{"compound": "homogeneous gas-phase protolytic reaction between PtF₆ and HBr producing PtBrF₅ and HF", "method": "transition-state theory with Eckart tunneling on PW6B95-D3(BJ)//ωB97X-D3(BJ)", "remark": "the same calculation in ωB97M-V missed its lab check on rates; in ωB97M-V at 300 °C it's limited by collisions, so only an upper bound; overstated, as the saddle lies below the reactants; strong spin-orbit coupling is left out", "log10 of the rate constant in cm³ molecule⁻¹ s⁻¹ (100 °C, high-pressure limit)": -9.6, "log10 of the rate constant in cm³ molecule⁻¹ s⁻¹ (200 °C, high-pressure limit)": -9.5, "log10 of the rate constant in cm³ molecule⁻¹ s⁻¹ (300 °C, high-pressure limit)": -9.5, "log10 of the rate constant in cm³ molecule⁻¹ s⁻¹ (400 °C, high-pressure limit)": -9.4}
{"compound": "the gas-phase protolysis InH2F + H2 → InH3 + HF", "method": "transition-state theory with Eckart tunneling on CCSD(T)//ωB97X-D3(BJ)", "remark": "the same calculation in ωB97M-V missed its lab check on rates; its basis overbinds saddles with such heavy atoms, so the barrier is probably too low", "log10 of the rate constant in cm³ molecule⁻¹ s⁻¹ (100 °C, high-pressure limit)": -23.5, "log10 of the rate constant in cm³ molecule⁻¹ s⁻¹ (200 °C, high-pressure limit)": -21.0, "log10 of the rate constant in cm³ molecule⁻¹ s⁻¹ (300 °C, high-pressure limit)": -19.4, "log10 of the rate constant in cm³ molecule⁻¹ s⁻¹ (400 °C, high-pressure limit)": -18.3}
{"compound": "gas-phase oxidative addition Pt(acac)2 + CH3CH2I → Pt(C2H5)(acac)2I", "system": "acac: acetylacetonate", "method": "transition-state theory with Eckart tunneling on PBE0-D3(BJ)//ωB97X-D3(BJ)", "remark": "the same calculation in ωB97M-V missed its lab check on rates; may be far slower at low pressure; backside and radical paths weren't searched", "log10 of the rate constant in cm³ molecule⁻¹ s⁻¹ (100 °C, high-pressure limit)": -38.5, "log10 of the rate constant in cm³ molecule⁻¹ s⁻¹ (200 °C, high-pressure limit)": -33.4, "log10 of the rate constant in cm³ molecule⁻¹ s⁻¹ (300 °C, high-pressure limit)": -30.0, "log10 of the rate constant in cm³ molecule⁻¹ s⁻¹ (400 °C, high-pressure limit)": -27.7}
{"compound": "homogeneous gas reaction MoOCl₃ + SiCl₃ → MoOCl₂ + SiCl₄ (abstraction route)", "method": "transition-state theory with Eckart tunneling on r²SCAN-D4//ωB97X-D3(BJ)", "remark": "not checked against measurements; overstated, as the saddle lies below the reactants", "log10 of the rate constant in cm³ molecule⁻¹ s⁻¹ (100 °C, high-pressure limit)": -11.0, "log10 of the rate constant in cm³ molecule⁻¹ s⁻¹ (200 °C, high-pressure limit)": -12.0, "log10 of the rate constant in cm³ molecule⁻¹ s⁻¹ (300 °C, high-pressure limit)": -12.7, "log10 of the rate constant in cm³ molecule⁻¹ s⁻¹ (400 °C, high-pressure limit)": -13.2}
{"compound": "the gas-phase addition OsO4 + CH3OH → OsO3(CH3O)(OH)", "method": "transition-state theory with Eckart tunneling on ωB97M-V//ωB97X-D3(BJ)", "remark": "not checked against measurements; may be far slower at low pressure", "log10 of the rate constant in cm³ molecule⁻¹ s⁻¹ (100 °C, high-pressure limit)": -27.8, "log10 of the rate constant in cm³ molecule⁻¹ s⁻¹ (200 °C, high-pressure limit)": -24.8, "log10 of the rate constant in cm³ molecule⁻¹ s⁻¹ (300 °C, high-pressure limit)": -22.9, "log10 of the rate constant in cm³ molecule⁻¹ s⁻¹ (400 °C, high-pressure limit)": -21.4}
{"compound": "the gas-phase ligand exchange HfI4 + SiH2Cl2 → HfHI3 + SiHCl2I", "method": "transition-state theory with Eckart tunneling on ωB97M-V//ωB97X-D3(BJ)", "remark": "not checked against measurements", "log10 of the rate constant in cm³ molecule⁻¹ s⁻¹ (100 °C, high-pressure limit)": -29.4, "log10 of the rate constant in cm³ molecule⁻¹ s⁻¹ (200 °C, high-pressure limit)": -26.4, "log10 of the rate constant in cm³ molecule⁻¹ s⁻¹ (300 °C, high-pressure limit)": -24.3, "log10 of the rate constant in cm³ molecule⁻¹ s⁻¹ (400 °C, high-pressure limit)": -22.9}
{"compound": "homogeneous gas-phase protolytic reaction between Ti(CH₃O)₂F₂ and CH₃OH producing Ti(CH₃O)₃F and HF", "method": "transition-state theory with Eckart tunneling on r²SCAN-D4//ωB97X-D3(BJ)", "remark": "the same calculation in ωB97M-V missed its lab check on rates", "log10 of the rate constant in cm³ molecule⁻¹ s⁻¹ (100 °C, high-pressure limit)": -16.8, "log10 of the rate constant in cm³ molecule⁻¹ s⁻¹ (200 °C, high-pressure limit)": -16.2, "log10 of the rate constant in cm³ molecule⁻¹ s⁻¹ (300 °C, high-pressure limit)": -15.9, "log10 of the rate constant in cm³ molecule⁻¹ s⁻¹ (400 °C, high-pressure limit)": -15.7}
{"compound": "gas-phase protolysis TaH2Cp2Cl + HCl → TaHCp2Cl2 + H2", "method": "transition-state theory with Eckart tunneling on r²SCAN-D4//ωB97X-D3(BJ)", "remark": "the same calculation in ωB97M-V missed its lab check on rates", "log10 of the rate constant in cm³ molecule⁻¹ s⁻¹ (100 °C, high-pressure limit)": -20.4, "log10 of the rate constant in cm³ molecule⁻¹ s⁻¹ (200 °C, high-pressure limit)": -18.9, "log10 of the rate constant in cm³ molecule⁻¹ s⁻¹ (300 °C, high-pressure limit)": -17.9, "log10 of the rate constant in cm³ molecule⁻¹ s⁻¹ (400 °C, high-pressure limit)": -17.2}
{"compound": "RuCl₄ + SiHCl₃ → Ru(SiCl₃)Cl₃ + HCl (silylation, gas phase)", "method": "transition-state theory with Eckart tunneling on PBE0-D3(BJ)//ωB97X-D3(BJ)", "remark": "not checked against measurements; a ground state's spin is unsure", "log10 of the rate constant in cm³ molecule⁻¹ s⁻¹ (100 °C, high-pressure limit)": -27.6, "log10 of the rate constant in cm³ molecule⁻¹ s⁻¹ (200 °C, high-pressure limit)": -24.9, "log10 of the rate constant in cm³ molecule⁻¹ s⁻¹ (300 °C, high-pressure limit)": -23.0, "log10 of the rate constant in cm³ molecule⁻¹ s⁻¹ (400 °C, high-pressure limit)": -21.7}
{"compound": "gas-phase ligand exchange Rh(CH2CHCH2)3 + Al(N(CH3)2)3 → Rh(CH2CHCH2)2(N(CH3)2) + Al(CH2CHCH2)(N(CH3)2)2", "method": "transition-state theory with Eckart tunneling on PW6B95-D3(BJ)//ωB97X-D3(BJ)", "remark": "not checked against measurements; in ωB97M-V at 300 °C it's limited by the products' separation, so only an upper bound", "log10 of the rate constant in cm³ molecule⁻¹ s⁻¹ (100 °C, high-pressure limit)": -28.9, "log10 of the rate constant in cm³ molecule⁻¹ s⁻¹ (200 °C, high-pressure limit)": -24.5, "log10 of the rate constant in cm³ molecule⁻¹ s⁻¹ (300 °C, high-pressure limit)": -21.6, "log10 of the rate constant in cm³ molecule⁻¹ s⁻¹ (400 °C, high-pressure limit)": -20.0}
{"compound": "gas-phase reaction HfCp2Cl2 + Si(OSiH3)3 → HfCp2Cl + SiCl(OSiH3)3", "system": "second reactant: a molecular model of an E′ centre, which is a threefold Si with an unpaired electron; surface modeled: silica", "method": "transition-state theory with Eckart tunneling on PBE0-D3(BJ)//ωB97X-D3(BJ)", "remark": "not checked against measurements; strong spin-orbit coupling is left out", "log10 of the rate constant in cm³ molecule⁻¹ s⁻¹ (100 °C, high-pressure limit)": -17.4, "log10 of the rate constant in cm³ molecule⁻¹ s⁻¹ (200 °C, high-pressure limit)": -17.3, "log10 of the rate constant in cm³ molecule⁻¹ s⁻¹ (300 °C, high-pressure limit)": -17.2, "log10 of the rate constant in cm³ molecule⁻¹ s⁻¹ (400 °C, high-pressure limit)": -17.1}
{"compound": "homogeneous gas-phase protolytic reaction between SiBr₄ and HN(CH₃)₂ producing SiBr₃N(CH₃)₂ and HBr", "method": "transition-state theory with Eckart tunneling on r²SCAN-D4//ωB97X-D3(BJ)", "remark": "the same calculation in ωB97M-V missed its lab check on rates", "log10 of the rate constant in cm³ molecule⁻¹ s⁻¹ (100 °C, high-pressure limit)": -17.2, "log10 of the rate constant in cm³ molecule⁻¹ s⁻¹ (200 °C, high-pressure limit)": -16.7, "log10 of the rate constant in cm³ molecule⁻¹ s⁻¹ (300 °C, high-pressure limit)": -16.4, "log10 of the rate constant in cm³ molecule⁻¹ s⁻¹ (400 °C, high-pressure limit)": -16.1}
{"compound": "protolysis of CpRh(CO)2 by CH₃SH in the gas phase, giving Rh(CH₃S)(CO)₂ and cyclopentadiene", "method": "transition-state theory with Eckart tunneling on r²SCAN-D4//ωB97X-D3(BJ)", "remark": "the same calculation in ωB97M-V missed its lab check on rates; part of the path wasn't followed, so the barrier may be higher", "log10 of the rate constant in cm³ molecule⁻¹ s⁻¹ (100 °C, high-pressure limit)": -23.6, "log10 of the rate constant in cm³ molecule⁻¹ s⁻¹ (200 °C, high-pressure limit)": -20.7, "log10 of the rate constant in cm³ molecule⁻¹ s⁻¹ (300 °C, high-pressure limit)": -19.3, "log10 of the rate constant in cm³ molecule⁻¹ s⁻¹ (400 °C, high-pressure limit)": -18.6}
{"compound": "gas-phase abstraction Rh(EtCp)(cod) + OH → Rh(cyclo[CH2CH2CHCHCH2CHCHCH])(EtCp) + H2O", "system": "cod: 1,5-cyclooctadiene", "method": "transition-state theory with Eckart tunneling on r²SCAN-D4//ωB97X-D3(BJ)", "remark": "not checked against measurements", "log10 of the rate constant in cm³ molecule⁻¹ s⁻¹ (100 °C, high-pressure limit)": -10.4, "log10 of the rate constant in cm³ molecule⁻¹ s⁻¹ (200 °C, high-pressure limit)": -10.9, "log10 of the rate constant in cm³ molecule⁻¹ s⁻¹ (300 °C, high-pressure limit)": -11.2, "log10 of the rate constant in cm³ molecule⁻¹ s⁻¹ (400 °C, high-pressure limit)": -11.4}
{"compound": "gas-phase ligand exchange Sc(acac)3 + BH3 → ScH(acac)2 + BH2OC(CH3)(CHC(CH3)(O))", "system": "acac: acetylacetonate", "method": "transition-state theory with Eckart tunneling on ωB97M-V//ωB97X-D3(BJ)", "remark": "not checked against measurements", "log10 of the rate constant in cm³ molecule⁻¹ s⁻¹ (100 °C, high-pressure limit)": -27.9, "log10 of the rate constant in cm³ molecule⁻¹ s⁻¹ (200 °C, high-pressure limit)": -25.0, "log10 of the rate constant in cm³ molecule⁻¹ s⁻¹ (300 °C, high-pressure limit)": -23.1, "log10 of the rate constant in cm³ molecule⁻¹ s⁻¹ (400 °C, high-pressure limit)": -21.7}
{"compound": "InF₃ + SiH₂Cl₂ → In(SiHCl₂)F₂ + HF (silylation, gas phase)", "method": "transition-state theory with Eckart tunneling on CCSD(T)//ωB97X-D3(BJ)", "remark": "not checked against measurements; its basis overbinds saddles with such heavy atoms, so the barrier is probably too low", "log10 of the rate constant in cm³ molecule⁻¹ s⁻¹ (100 °C, high-pressure limit)": -26.7, "log10 of the rate constant in cm³ molecule⁻¹ s⁻¹ (200 °C, high-pressure limit)": -24.0, "log10 of the rate constant in cm³ molecule⁻¹ s⁻¹ (300 °C, high-pressure limit)": -22.2, "log10 of the rate constant in cm³ molecule⁻¹ s⁻¹ (400 °C, high-pressure limit)": -20.9}
{"compound": "homogeneous gas reaction B(CH₃)₃ + OH → B(CH₂)(CH₃)₂ + H₂O (abstraction route)", "method": "transition-state theory with Eckart tunneling on r²SCAN-D4//ωB97X-D3(BJ)", "log10 of the rate constant in cm³ molecule⁻¹ s⁻¹ (100 °C, high-pressure limit)": -9.5, "log10 of the rate constant in cm³ molecule⁻¹ s⁻¹ (200 °C, high-pressure limit)": -9.9, "log10 of the rate constant in cm³ molecule⁻¹ s⁻¹ (300 °C, high-pressure limit)": -10.2, "log10 of the rate constant in cm³ molecule⁻¹ s⁻¹ (400 °C, high-pressure limit)": -10.4}
{"compound": "homogeneous gas-phase protolytic reaction between SiF₄ and CH₃SH producing SiF₃SCH₃ and HF", "method": "transition-state theory with Eckart tunneling on PBE0-D3(BJ)//ωB97X-D3(BJ)", "remark": "the same calculation in ωB97M-V missed its lab check on rates", "log10 of the rate constant in cm³ molecule⁻¹ s⁻¹ (100 °C, high-pressure limit)": -32.9, "log10 of the rate constant in cm³ molecule⁻¹ s⁻¹ (200 °C, high-pressure limit)": -28.9, "log10 of the rate constant in cm³ molecule⁻¹ s⁻¹ (300 °C, high-pressure limit)": -26.2, "log10 of the rate constant in cm³ molecule⁻¹ s⁻¹ (400 °C, high-pressure limit)": -24.3}
{"compound": "exchange reaction W(CH₃)₆(g) + BH₃(g) → WH(CH₃)₅(g) + BH₂CH₃(g)", "method": "transition-state theory with Eckart tunneling on PW6B95-D3(BJ)//ωB97X-D3(BJ) (ωB97X-V for some structures)", "remark": "not checked against measurements; overstated, as the saddle lies below the reactants", "log10 of the rate constant in cm³ molecule⁻¹ s⁻¹ (100 °C, high-pressure limit)": -12.4, "log10 of the rate constant in cm³ molecule⁻¹ s⁻¹ (200 °C, high-pressure limit)": -12.5, "log10 of the rate constant in cm³ molecule⁻¹ s⁻¹ (300 °C, high-pressure limit)": -12.6, "log10 of the rate constant in cm³ molecule⁻¹ s⁻¹ (400 °C, high-pressure limit)": -12.6}
{"compound": "the gas-phase reaction Hf(CH3O)(MeCp)2(CH3) + cyclo[OSiH2OSiH2OSiH2] → Hf(OSiH2OSiH2OSiH2CH3)(CH3O)(MeCp)2", "system": "second reactant: a molecular model of a siloxane ring of three Si; surface modeled: silica", "method": "transition-state theory with Eckart tunneling on PW6B95-D3(BJ)//ωB97X-D3(BJ)", "remark": "not checked against measurements; part of the path wasn't followed, so the barrier may be higher", "log10 of the rate constant in cm³ molecule⁻¹ s⁻¹ (100 °C, high-pressure limit)": -27.5, "log10 of the rate constant in cm³ molecule⁻¹ s⁻¹ (200 °C, high-pressure limit)": -25.3, "log10 of the rate constant in cm³ molecule⁻¹ s⁻¹ (300 °C, high-pressure limit)": -23.7, "log10 of the rate constant in cm³ molecule⁻¹ s⁻¹ (400 °C, high-pressure limit)": -22.6}
{"compound": "the gas-phase oxidative addition Rh(CH2CHCH2)(CO)2 + H2S → RhH(CH2CHCH2)(SH)(CO)2", "method": "transition-state theory with Eckart tunneling on CCSD(T)//ωB97X-D3(BJ)", "remark": "the same calculation in ωB97M-V missed its lab check on rates; may be far slower at low pressure; its basis overbinds saddles with such heavy atoms, so the barrier is probably too low", "log10 of the rate constant in cm³ molecule⁻¹ s⁻¹ (100 °C, high-pressure limit)": -21.8, "log10 of the rate constant in cm³ molecule⁻¹ s⁻¹ (200 °C, high-pressure limit)": -20.1, "log10 of the rate constant in cm³ molecule⁻¹ s⁻¹ (300 °C, high-pressure limit)": -18.9, "log10 of the rate constant in cm³ molecule⁻¹ s⁻¹ (400 °C, high-pressure limit)": -18.1}
{"compound": "gas-phase ligand exchange Ru(acac)3 + BH3 → RuH(acac)2 + BH2OC(CH3)(CHC(CH3)(O))", "system": "acac: acetylacetonate", "method": "transition-state theory with Eckart tunneling on r²SCAN-D4//ωB97X-D3(BJ)", "remark": "not checked against measurements; overstated, as the saddle lies below the reactants", "log10 of the rate constant in cm³ molecule⁻¹ s⁻¹ (100 °C, high-pressure limit)": -11.3, "log10 of the rate constant in cm³ molecule⁻¹ s⁻¹ (200 °C, high-pressure limit)": -12.0, "log10 of the rate constant in cm³ molecule⁻¹ s⁻¹ (300 °C, high-pressure limit)": -12.4, "log10 of the rate constant in cm³ molecule⁻¹ s⁻¹ (400 °C, high-pressure limit)": -12.7}
{"compound": "CuI + Si₂Cl₆ → Cu(SiCl₃) + SiCl₃I (silylation, gas phase)", "method": "transition-state theory with Eckart tunneling on CCSD(T)//ωB97X-D3(BJ)", "remark": "not checked against measurements; its basis overbinds saddles with such heavy atoms, so the barrier is probably too low", "log10 of the rate constant in cm³ molecule⁻¹ s⁻¹ (100 °C, high-pressure limit)": -14.9, "log10 of the rate constant in cm³ molecule⁻¹ s⁻¹ (200 °C, high-pressure limit)": -14.9, "log10 of the rate constant in cm³ molecule⁻¹ s⁻¹ (300 °C, high-pressure limit)": -14.8, "log10 of the rate constant in cm³ molecule⁻¹ s⁻¹ (400 °C, high-pressure limit)": -14.7}
{"compound": "homogeneous gas-phase protolytic reaction between SiH(CH₃)(OCH₃)₂ and CH₃OH producing SiH(OCH₃)₃ and CH₄", "method": "transition-state theory with Eckart tunneling on CCSD(T)//ωB97X-D3(BJ)", "remark": "the same calculation in ωB97M-V missed its lab check on rates", "log10 of the rate constant in cm³ molecule⁻¹ s⁻¹ (100 °C, high-pressure limit)": -37.0, "log10 of the rate constant in cm³ molecule⁻¹ s⁻¹ (200 °C, high-pressure limit)": -32.5, "log10 of the rate constant in cm³ molecule⁻¹ s⁻¹ (300 °C, high-pressure limit)": -29.5, "log10 of the rate constant in cm³ molecule⁻¹ s⁻¹ (400 °C, high-pressure limit)": -27.3}
{"compound": "homogeneous gas-phase protolytic reaction between SnCl₂ and PH₃ producing Sn(PH₂)Cl and HCl", "method": "transition-state theory with Eckart tunneling on PW6B95-D3(BJ)//ωB97X-D3(BJ)", "remark": "the same calculation in ωB97M-V missed its lab check on rates", "log10 of the rate constant in cm³ molecule⁻¹ s⁻¹ (100 °C, high-pressure limit)": -24.8, "log10 of the rate constant in cm³ molecule⁻¹ s⁻¹ (200 °C, high-pressure limit)": -22.3, "log10 of the rate constant in cm³ molecule⁻¹ s⁻¹ (300 °C, high-pressure limit)": -20.7, "log10 of the rate constant in cm³ molecule⁻¹ s⁻¹ (400 °C, high-pressure limit)": -19.5}
{"compound": "formation of Ti(CH₂)Cl₃ and HCl from Ti(CH₃)Cl₃ and a free Cl atom via gas-phase abstraction", "method": "transition-state theory with Eckart tunneling on ωB97M-V//ωB97X-D3(BJ)", "remark": "not checked against measurements", "log10 of the rate constant in cm³ molecule⁻¹ s⁻¹ (100 °C, high-pressure limit)": -12.2, "log10 of the rate constant in cm³ molecule⁻¹ s⁻¹ (200 °C, high-pressure limit)": -12.1, "log10 of the rate constant in cm³ molecule⁻¹ s⁻¹ (300 °C, high-pressure limit)": -12.0, "log10 of the rate constant in cm³ molecule⁻¹ s⁻¹ (400 °C, high-pressure limit)": -11.9}
{"compound": "the gas-phase protolysis TaF5 + HBr → TaBrF4 + HF", "method": "transition-state theory with Eckart tunneling on PW6B95-D3(BJ)//ωB97X-D3(BJ)", "remark": "the same calculation in ωB97M-V missed its lab check on rates", "log10 of the rate constant in cm³ molecule⁻¹ s⁻¹ (100 °C, high-pressure limit)": -16.9, "log10 of the rate constant in cm³ molecule⁻¹ s⁻¹ (200 °C, high-pressure limit)": -16.1, "log10 of the rate constant in cm³ molecule⁻¹ s⁻¹ (300 °C, high-pressure limit)": -15.5, "log10 of the rate constant in cm³ molecule⁻¹ s⁻¹ (400 °C, high-pressure limit)": -15.1}
{"compound": "gas-phase protolysis Cu(P(CH3)3)Cp + N2H4 → Cu(P(CH3)3)(NH2NH) + CpH", "method": "transition-state theory with Eckart tunneling on r²SCAN-D4//ωB97X-D3(BJ)", "remark": "the same calculation in ωB97M-V missed its lab check on rates", "log10 of the rate constant in cm³ molecule⁻¹ s⁻¹ (100 °C, high-pressure limit)": -25.9, "log10 of the rate constant in cm³ molecule⁻¹ s⁻¹ (200 °C, high-pressure limit)": -23.5, "log10 of the rate constant in cm³ molecule⁻¹ s⁻¹ (300 °C, high-pressure limit)": -22.0, "log10 of the rate constant in cm³ molecule⁻¹ s⁻¹ (400 °C, high-pressure limit)": -20.8}
{"compound": "oxidative addition MoCl₄(g) + H₂S(g) → MoH(SH)Cl₄(g)", "method": "transition-state theory with Eckart tunneling on r²SCAN-D4//ωB97X-D3(BJ)", "remark": "the same calculation in ωB97M-V missed its lab check on rates; needs a change of spin, so may be far slower; another path, which needs no crossing of spins, may set the rate; may be far slower at low pressure", "log10 of the rate constant in cm³ molecule⁻¹ s⁻¹ (100 °C, singlet path, high-pressure limit)": -26.6, "log10 of the rate constant in cm³ molecule⁻¹ s⁻¹ (200 °C, singlet path, high-pressure limit)": -23.9, "log10 of the rate constant in cm³ molecule⁻¹ s⁻¹ (300 °C, singlet path, high-pressure limit)": -22.1, "log10 of the rate constant in cm³ molecule⁻¹ s⁻¹ (400 °C, singlet path, high-pressure limit)": -20.8}
{"compound": "gas-phase addition WOF4 + SiH3N(CH3)2 → W(N(CH3)2)(SiH3O)F4", "method": "transition-state theory with Eckart tunneling on PBE0-D3(BJ)//ωB97X-D3(BJ)", "remark": "not checked against measurements; may be far slower at low pressure", "log10 of the rate constant in cm³ molecule⁻¹ s⁻¹ (100 °C, high-pressure limit)": -19.5, "log10 of the rate constant in cm³ molecule⁻¹ s⁻¹ (200 °C, high-pressure limit)": -18.8, "log10 of the rate constant in cm³ molecule⁻¹ s⁻¹ (300 °C, high-pressure limit)": -18.3, "log10 of the rate constant in cm³ molecule⁻¹ s⁻¹ (400 °C, high-pressure limit)": -17.9}
{"compound": "gas-phase ligand exchange MoCp2Cl2 + AlCl3 → MoCpCl3 + AlCpCl2", "method": "transition-state theory with Eckart tunneling on ωB97M-V//ωB97X-D3(BJ)", "remark": "not checked against measurements; one step's saddle wasn't found in DFT; needs a change of spin, so may be far slower; another path, which needs no crossing of spins, may set the rate; the pair may be trapped as a complex", "log10 of the rate constant in cm³ molecule⁻¹ s⁻¹ (100 °C, triplet path, high-pressure limit)": -23.3, "log10 of the rate constant in cm³ molecule⁻¹ s⁻¹ (200 °C, triplet path, high-pressure limit)": -21.5, "log10 of the rate constant in cm³ molecule⁻¹ s⁻¹ (300 °C, triplet path, high-pressure limit)": -20.3, "log10 of the rate constant in cm³ molecule⁻¹ s⁻¹ (400 °C, triplet path, high-pressure limit)": -19.4}
{"compound": "the gas-phase protolysis GeCl(OCH3)3 + CH3OH → Ge(OCH3)4 + HCl", "method": "transition-state theory with Eckart tunneling on ωB97M-V//ωB97X-D3(BJ)", "remark": "this method missed its lab check on rates", "log10 of the rate constant in cm³ molecule⁻¹ s⁻¹ (100 °C, high-pressure limit)": -22.3, "log10 of the rate constant in cm³ molecule⁻¹ s⁻¹ (200 °C, high-pressure limit)": -20.7, "log10 of the rate constant in cm³ molecule⁻¹ s⁻¹ (300 °C, high-pressure limit)": -19.7, "log10 of the rate constant in cm³ molecule⁻¹ s⁻¹ (400 °C, high-pressure limit)": -18.9}